Calculated properties

1. In diffusion within the Σ5 symmetric tilt grain boundary with (210) boundary plane and [001] tilt axis in fcc Ir: RPBE (remark: the same calculation in r2SCAN missed its lab check) In–V pair migration energy along [001] (Ir sites) 2.50 eV, In–V pair migration energy along [1-20] (Ir sites) 2.77 eV, diffusion barrier of the In interstitial or interstitialcy along [001] 1.91 eV, diffusion barrier of the In interstitial or interstitialcy along [1-20] 2.51 eV